Calculated properties

B3LYP-D4/C-PCM with no outer waters gives [AsO2(OH)2]- (solvent: water) (tetrahedral, S = 0) a shortest bond length from As to oxo of 1.654 Å, a longest bond length from As to oxo of 1.660 Å and an As–O(hydroxide) bond distance of 1.787 Å.